ScSn2Bi3 [Pbam] by r²SCAN+rVV10 → net magnetic moment μ 0.0 Bohr magnetons per atom
In2HfTi2Mo4S14 [P312, #149] by PBEsol → net magnetic moment μ 0.0 Bohr magnetons per atom
Sc2BiTe [Pbcm] by r2SCAN → net magnetic moment μ 0.0 Bohr magnetons per atom
Mn4SiO10 [P4_2/mnm, #136] by r²SCAN+U → net magnetic moment μ 0.0 Bohr magnetons per atom
Zr3C2Sb [P63/mmc] by r2SCAN → net magnetic moment μ 0.0 Bohr magnetons per atom
Mn-Fe-Ga compound MnFeGa2 [Pmmm, #47] by r2SCAN → net magnetic moment μ 0.0 Bohr magnetons per atom
yttrium beryllium oxide (Y2BeO4) [I4/mmm, #139] by r2SCAN → net magnetic moment μ 0.0 Bohr magnetons per atom
silver ruthenium tantalum oxide (AgRuTaO5) [P2/m, #10] by r2SCAN → net magnetic moment μ 0.0 Bohr magnetons per atom
calcium iron tantalum nitride (Ca2Fe2TaN5) [Pca2_1, #29] by r2SCAN → net magnetic moment μ 0.0 Bohr magnetons per atom
Pt2TiSiS6 [P2/m, #10] by r²SCAN+rVV10 → net magnetic moment μ 0.0 Bohr magnetons per atom
Te2S3 [P3221] by r2SCAN → net magnetic moment μ 0.0 Bohr magnetons per atom
hexagonal HgO [P3121] by r²SCAN+rVV10 → net magnetic moment μ 0.0 Bohr magnetons per atom
magnesium zirconium oxide (Mg2ZrO4) [C2/c, #15] by r2SCAN → net magnetic moment μ 0.0 Bohr magnetons per atom
K2HfO3 [Pnma] by r2SCAN → net magnetic moment μ 0.0 Bohr magnetons per atom
niobium molybdenum oxide (Nb2MoO6) [P4_2/mnm, #136] by r2SCAN → net magnetic moment μ 0.0 Bohr magnetons per atom
cesium rhenium nitride (CsRe2N5) [P321, #150] by HSEsol → net magnetic moment μ 0.0 Bohr magnetons per atom